{"compound": "methylated amorphous SiO2 (a model of SiOCH), with 2.8 Si-CH3 and 1.4 OH per nm²", "system": "reaction C4H12NSi* + H2O → C4H13NOSi + H* at a full inhibitor layer of bis(dimethylamino)dimethylsilane (bound by SiMe2(NMe2)2 + H* → SiC4H12N* + C2H7N; 0.7 per nm²), 1.45 nm² cell", "method": "ωB97M-V//r2SCAN+rVV10", "remark": "r2SCAN+rVV10 missed its lab check on layers' densities and losses; one patch of a glass that a learned potential made; the slab may have a lower form", "activation energy from the adsorbed state [eV]": 1.63, "energy of the transition state with respect to the separated reactants [eV]": 1.32, "ΔEr for forming the adsorbed products from the non-interacting reactants [eV]": -0.17, "reaction energy including product desorption, relative to the separated reactants [eV]": 0.69, "desorption energy E_des of the gas-phase product [eV]": 0.85}
{"compound": "aqueous reaction with reactants Si(OH)3(CH2NH2) and H2O and products CH3(NH2) and Si(OH)4", "system": "1 M in pure H2O, no dissociation, no explicit solvent waters", "method": "r2SCAN-D4/SMD//B3LYP-D4", "remark": "checked against only a few measurements", "ΔG at 25 °C [kJ mol⁻¹]": -122.7}
{"compound": "diamond cubic silicon", "system": "V_Si defect, charge -1, spin 1/2, about C2v symmetry, nucleus: Si with 4 Si at 2.35 to 2.36 Å, 3.99 Å from the atom with the most spin, mean of 4 alike", "method": "HSE", "remark": "not the lowest state that a search found; the ground state is unsure; the isotropic part lacks core polarization", "²⁹Si isotropic hyperfine coupling constant [MHz]": -11.8, "²⁹Si anisotropic HFCC A_aniso (A∥ = A_iso + 2A_aniso) [MHz]": -2.16}
{"compound": "epitaxial Pt film lattice-matched in plane to single-layer MoS2", "method": "GGA-PBEsol", "remark": "the same calculation in r2SCAN+rVV10 missed its lab check on wetting", "formation energy per atom of monolayer 1 relative to the unstrained bulk metal (negative = wetting) [eV]": 1.91, "energy per atom to add ML 2, referenced to strain-free bulk metal [eV]": 0.31, "energy per atom to add ML 3, referenced to strain-free bulk metal [eV]": 0.22, "change in surface free energy from the first ML at 0 K, with the metal chemical potential set to the bulk metal [J/m2]": 3.58}
{"compound": "fluorinated (-111)-oriented slab of monoclinic HfO2 with 18.3 × 10¹⁴ fluorine atoms per cm²", "system": "ligand transfer F* + SOCl2 → Cl* + SOFCl, which hands Cl to a top Hf atom (originally bonded to 5 F and 3 O), surface unit cell of 1.31 nm²", "method": "RPBE//r2SCAN+rVV10", "remark": "r2SCAN+rVV10 missed its lab check on barriers; a higher saddle may lie on the way; other bonds change too; the barrier may be largely the molecule's release from another site; the starting site has a lower form; the surface is metastable, as it has a lower form", "activation barrier relative to the adsorbed state [eV]": 0.51, "ETS − E_separated reactants [eV]": 0.95, "reverse activation energy from the adsorbed products [eV]": 0.09, "maximum energy climb along the path through desorption, from any state to a later one [eV]": 0.95}
{"compound": "R-type MoSe2/WSe2 heterobilayer (MoSe2 on top) with AbA CaC stacking", "system": "sites lettered from the bottom, anions in capitals, strained to a common lattice, doped by two symmetric gates, carriers at 300 K, atoms held fixed, steps are vacuum above minus below, each extrapolated to the plane midway between the outermost atoms", "method": "LDA", "remark": "the same calculation in r2SCAN+rVV10 missed its lab check", "potential step at a hole density of 3×10¹³ cm⁻² [mV]": -13.4, "potential step at a hole density of 1×10¹³ cm⁻² [mV]": 10.8, "potential step at a hole density of 0.3×10¹³ cm⁻² [mV]": 19.1, "potential jump at n = p = 0 [mV]": 22.6, "electrostatic potential jump at a sheet electron density of 0.3×10¹³ cm⁻² [mV]": 11.7, "electrostatic potential jump at a sheet electron density of 1×10¹³ cm⁻² [mV]": -12.2}
{"compound": "Na/Ga co-substituted wurtzite ZnO with cation-site fractions of 8.33% Na and 8.33% Ga", "system": "fully relaxed, single Zn40Na4Ga4O48 SQS", "method": "HSE", "remark": "not checked against measurements", "clamped static relative permittivity perpendicular to the c axis": 8.29, "κ33 (static, fixed strain)": 9.24}
{"compound": "amorphous InGaZnO4 (cooled at 3 K/ps)", "system": "O atom (bonded to 1 Ga and 2 Zn; 2.78 Å from the defect) at interstitial H (charge -1; as H on metal; nearest metals Zn at 1.7 Å, In at 2.0 Å, Ga at 2.4 Å, Zn at 3.0 Å and Ga at 3.1 Å)", "method": "r²SCAN", "remark": "such values missed their lab check; a learned potential made the glass; usually not the lowest form at this charge", "¹⁷O quadrupole coupling constant (C_Q) [MHz]": 3.62, "asymmetry ηQ of the quadrupole coupling tensor": 0.63}
{"compound": "otherwise clean GaN(10-10)", "system": "reaction Ga(CH3)2* → GaCH3* + CH3* (decomposition of an adsorbed fragment; the group's CH3 moves to a surface Ga atom that is three or more bonds from its site, and its Ga atom bonds to a surface N atom that is two bonds from its site) at two bonded surface atoms (Ga-H and N-Ga(CH3)2), 1.32 nm² cell", "method": "r2SCAN+rVV10", "remark": "not checked against measurements", "reaction energy (negative = exothermic) [eV]": -0.20, "reaction energy into the product at the optimal site identified [eV]": -0.31}
{"compound": "interstitial H in amorphous In-Ga-Zn oxide (In:Ga:Zn = 2:1:2)", "method": "HSE", "remark": "a learned potential made the glass; the activation energy is too high, to judge by measurements", "sample-to-sample standard deviation of the long-range migration barrier out of the deepest site, charge state +1 [eV]": 0.15}
{"compound": "amorphous InGaZnO_x (In/Ga/Zn molar ratio 4/1/1)", "system": "O atom (bonded to 2 In and 1 Ga; to 2 In, 1 Ga and 1 Zn without the defect; 2.84 Å from the defect) at an O vacancy holding one H (charge +1; as H on metal; the missing O was bonded to 1 In and 2 Ga; nearest metals Ga at 1.8 Å, In at 2.3 Å, Ga at 2.7 Å, In at 3.6 Å and In at 3.6 Å)", "method": "HSE06 on r2SCAN geometries", "remark": "such values missed their lab check; a learned potential made the glass", "¹⁷O quadrupole coupling constant (C_Q) [MHz]": 4.50}
{"compound": "clean (001)-oriented C54 TiSi2 surface", "system": "B atom (bonded to 4 H and B) of intact adsorbed B2H6, coverage 0.64 × 10¹⁴ cm⁻²", "method": "r2SCAN ΔSCF on r2SCAN+rVV10 geometries", "remark": "its lab check passed, but had no case like this; the thin slab distorts; the surface is metastable, as it has a lower form; at best metastable, as a reacted form is lower; a charge-transfer final state, so the main line may lie higher", "boron 1s electron binding energy below the Fermi level after calibration against a single experimental peak [eV]": 189.53}
{"compound": "reaction Ir(CH2CHCHCH2)Cp(g) + 18 HCOOH(g) → Ir(s) + 27 CO(g) + 29/2 H2(g) + 9 H2O(g)", "method": "rev-vdW-DF2", "remark": "this method missed its lab check, putting depositions too far uphill", "reaction energy (electronic) [eV]": 27.47, "thermodynamic driving force as ΔG of reaction at 200 °C, each gas at 1 bar [eV]": 1.71, "thermodynamic driving force as ΔG of reaction at 300 °C, each gas at 1 bar [eV]": -2.74, "thermodynamic driving force as ΔG of reaction at 400 °C, each gas at 1 bar [eV]": -7.20}
{"compound": "yttrium and germanium co-doped monoclinic ZrO2 (P21/c) on 6.25% and 3.12% of cation sites respectively, with 1.56% of O sites vacant for charge compensation", "system": "fully relaxed, single Zr29Y2GeO63 SQS", "method": "r2SCAN+rVV10", "volumetric mass density [g/cm^3]": 5.723, "effective polar phonon frequency [1/cm]": 343}
{"compound": "rhombohedral triniobium octaiodide", "space_group": "R-3m", "method": "optB88-vdW//rev-vdW-DF2", "remark": "not checked against measurements; open d shells are described poorly without a U", "ΔfH at T = 298 K, harmonic, referenced to Nb(s) + I2(g) at p(I2) = 1 bar [eV/atom]": -0.878}
{"compound": "β-silicon nitride", "system": "Hf_Si defect, total magnetic moment 1 μB for q = -1 and 0 μB for q = -2", "method": "HSE", "remark": "such energies were too low in their lab check", "vertical photoionization energy for electron emission from charge state -2 [eV]": 2.35, "vertical photoluminescence energy for hole capture at charge -2 [eV]": 3.42}
{"compound": "self-trapped hole center in the peroxide configuration (q = +2) in amorphous In-Ga-Zn oxide (2:3:1 cation ratio)", "system": "on atoms within a few angstroms of one oxygen site at the valence band top, originally bonded to gallium atoms at 1.80, 1.90 and 2.01 Å", "method": "r²SCAN", "remark": "a learned potential made the glass; not checked against measurements, and a related check on crystals missed; one site in one model; the holes would rather be in the valence band", "E_CBM - E(+2/0) [eV]": 1.84, "E(+2/0) - E_VBM [eV]": -0.49}
{"compound": "Zn2 cluster adsorbed on clean alpha-Al2O3(0001)", "system": "energetically preferred 3D or upright adsorption geometry", "method": "r2SCAN+rVV10", "remark": "may include a change of the surface itself", "smallest Zn-Zn separation within the cluster [angstrom]": 2.44, "shortest interatomic distance to O in the surface [angstrom]": 2.13, "Σq_Bader over the cluster atoms [e]": 0.74, "net Hirshfeld spin moment of the cluster [μ_B]": 0.9, "E_adh, frozen free-cluster reference (positive = bound) [eV]": -0.22}
{"compound": "insertion reaction CuCl + SiH2 → Cu(SiH2Cl) in the gas phase", "method": "PBE0-D3(BJ)//ωB97X-D3(BJ)", "remark": "the same calculation in ωB97M-V missed its lab check on transition metals' reaction enthalpies", "H(products) − H(reactants) at 298 K [kJ mol⁻¹]": -273.1}
{"compound": "reaction HI* + O* → OH* + I* on Si-terminated TaSi2(10-12)", "method": "rev-vdW-DF2", "remark": "not checked against measurements; the surface itself rearranges", "energy of reaction with all species adsorbed separately [eV]": -0.94}
{"compound": "4H-silicon carbide", "space_group": "P63mc", "system": "P_C–Sc_Si complex, 4H structure, charge state +1, defect slightly distorted from C_3v to Cs", "method": "RPBE at r2SCAN's lattice", "interatomic distance d_P–Si from the defect P, averaged over 3 adjacent Si atoms [angstrom]": 2.148}
{"compound": "H-terminated InP(001)-(2×2)", "system": "reaction As4(g) → As4* (adsorption of a growth species), one H on each dimer, 1.39 nm² cell", "method": "rev-vdW-DF2//r2SCAN+rVV10", "remark": "not checked against measurements", "adsorption energy (negative if bound) [eV]": -0.59}
{"compound": "tetragonal Pt2CuIn", "space_group": "P4/mmm", "method": "RPBE + Boltzmann transport", "remark": "the same calculation in r2SCAN missed its lab check", "electrical resistivity due to phonon scattering at 673 K, current along a [μΩ·cm]": 25.2, "ρc(673 K), phonon-limited [μΩ·cm]": 14.7, "direction-averaged phonon-limited resistivity at 673 K [μΩ·cm]": 20.3}
{"compound": "B in place of one Mo atom in the top plane of the Mo(111) surface", "method": "rev-vdW-DF2", "perpendicular height of boron measured from the outermost atoms of the clean surface [angstrom]": -0.50, "off-site relaxation distance of boron [angstrom]": 0.50, "distance from the boron atom to its nearest molybdenum neighbor [angstrom]": 2.11, "net Bader charge of B [e]": -0.79, "largest host-lattice atomic displacement u_max [angstrom]": 0.17}
{"compound": "wurtzite AlN with Mg on 16.7% of the cation sites and Ti on 16.7% of the cation sites", "system": "(0001) film at +2% biaxial strain, one quasi-random Al32Mg8Ti8N48 cell, single domain", "method": "GGA-PBEsol", "remark": "not checked against measurements", "piezoelectric constant e33 [C/m²]": 2.78, "piezoelectric constant e31 [C/m²]": -0.55, "piezoelectric constant e15 [C/m²]": -0.13, "piezoelectric modulus e31,f of a laterally clamped film [C/m²]": -2.50}
{"compound": "step in which adsorbed Rh(CH2CHCH2)3 and adsorbed O react to give adsorbed Rh(CH2CHCH2)2(CH2CHCH) and adsorbed OH on Rh(111)", "method": "rev-vdW-DF2", "remark": "this method missed its lab check; a lower path, on which other bonds change too, may exist", "activation barrier from reactants adsorbed at infinite separation [eV]": 0.78}
{"compound": "the gas-phase reaction Cd(NEt2)2 → Cd(NEt2) + NEt2", "method": "a collision-limit estimate on ωB97M(2)//PBE0-D3(BJ)", "remark": "not checked against measurements", "log10 of an upper bound on the high-pressure rate constant in s⁻¹ at 200 °C": -6.9, "log10 of an upper bound on the high-pressure rate constant in s⁻¹ at 300 °C": -2.2, "log10 of an upper bound on the high-pressure rate constant in s⁻¹ at 400 °C": 1.2}
{"compound": "gaseous Mo2F8O2 in the saturated vapor over solid MoOF4", "system": "P21/c chain phase, primitive cell of 8 formula units", "method": "PBE0-D4//rev-vdW-DF2", "remark": "the same calculation in rev-vdW-DF2 missed its lab check on differences between like compounds; melting and decomposition are ignored", "vapour-phase mole fraction at the temperature where the vapour pressure reaches 1 Torr": 0.0011}
{"compound": "an As dangling bond (backed by three Ga) near the interface of HfO2 on GaAs(110)", "system": "1.1 Å into the GaAs from interface 2, the lower (110) face of GaAs against HfO2", "method": "TASK", "remark": "one site in one model; one charge is only metastable; the same calculation in HSE06 failed its lab check on Si and SiC", "Et − Ev (+1/0), GaAs [eV]": -0.85}
{"compound": "clean W(110) surface", "system": "tetrakis(dimethylamido)molybdenum adsorbed on a full inhibitor layer of bis(dimethylamino)dimethylsilane (bound by SiMe2(NMe2)2 → SiC4H12N* + C2H6N*; 1.3 per nm²), less one molecule per cell,, 1.48 nm² surface unit cell", "method": "r2SCAN+rVV10", "remark": "the inhibitors move aside, over an unknown barrier", "d(N_ads–W_surf), shortest [angstrom]": 2.17, "d(Mo_ads–W_surf), shortest [angstrom]": 2.70, "Δz of the precursor's Mo from the undisturbed layer's top heavy atom, positive above it [angstrom]": -1.3, "total Bader charge of the adsorbed molecule [e]": -0.97}
{"compound": "gas-phase ion-pair formation e⁻ + GaMe2(PH3) → GaMe2⁻ + PH3⁺ + e⁻", "method": "ωB97M-V//ωB97X-D3(BJ)", "remark": "not checked against measurements", "0 K thermochemical limit for the reaction [eV]": 9.08}
{"compound": "amorphous InGaZnO_x (In/Ga/Zn molar ratio 5/1/6)", "system": "In atom (bonded to 5 O at 2.05 to 2.28 Å), pristine, quenched model 3", "method": "HSE06 on r2SCAN geometries", "remark": "such values missed their lab check, which had only other elements; a learned potential made the glass", "¹¹⁵In C_Q [MHz]": 135}